{"formula": "amorphous SiO2 surface at a coverage of 4.1 OH per nm²", "case": "C atom (in C2H7OSi; bonded to 3 H and Si; one of 2 alike) of the adsorbed product of the step O-SiMe2(NMe2)* + H2O → O-SiMe2(OH)* + HNMe2 (earlier: SiMe2(NMe2)2 binds at O-H and loses NMe2 as HNMe2), adsorption density 0.69 nm⁻²", "xc": "r2SCAN ΔSCF on r2SCAN+rVV10 geometries", "remark": "not checked against measurements; one small patch, and a learned potential made the glass; the surface is metastable, as it has a lower form; the product may have lower forms", "C 1s XPS chemical shift vs. C bonded to 3 H and one Si in gas-phase BDMADMS [eV]": 0.36, "C 1s BE shift (initial-state only, vs. C bound to 3 H and Si in (Me2N)2SiMe2 gas) [eV]": 0.68, "final-state screening contribution to the C 1s core-level shift vs C bound to 3 H and one Si in gaseous bis(dimethylamino)dimethylsilane [eV]": -0.32}
{"formula": "two-atom system of uncharged Ar and Xe in free space", "case": "lowest-energy spin-unrestricted solution found", "xc": "scalar-relativistic r2SCAN", "twice the total spin projection (2S_z) at 2.2 Å": 0.00, "twice the total spin projection (2S_z) at 2.4 Å": 0.00, "twice the total spin projection (2S_z) at 2.6 Å": 0.00, "twice the total spin projection (2S_z) at 2.8 Å": 0.00, "twice the total spin projection (2S_z) at 3 Å": 0.00, "twice the total spin projection (2S_z) at 3.25 Å": 0.00}